{"formula": "LaAuCd", "sg": "P-62m", "xc": "r2SCAN with the coupling to phonons", "γ (r2SCAN) [mJ/(mol K²)]": 10.20}